{"formula": "PrRh₂Ge₂", "sg": "I4/mmm, no. 139", "xc": "DFT (r2SCAN)", "product of resistivity and electron mean free path along the least favourable axis [×10⁻¹⁶ Ω m²]": 20.3}
{"formula": "FeRh₆Ga", "sg": "C2/m, no. 12", "xc": "DFT (r2SCAN)", "bare plasma frequency ω_pl [eV]": 2.42, "r.m.s. Fermi speed [×10⁵ m/s]": 2.07, "ρλ [×10⁻¹⁶ Ω m²]": 19.9, "minimum plasma frequency [eV]": 2.20, "largest principal value of ω_p [eV]": 2.59, "resistivity scaling figure of merit ρλ for the best axis [×10⁻¹⁶ Ω m²]": 17.4}
{"formula": "Ag₂PuO₄", "sg": "P2/m, no. 10", "xc": "DFT (r2SCAN)", "NN Pu–O separation [Å]": 1.76, "NN Ag–O separation [Å]": 2.08}
{"formula": "BaMg₁₃", "sg": "Fm3̄c, no. 226", "xc": "DFT (r2SCAN)", "calculated VBM–CBM gap [eV]": 0.00}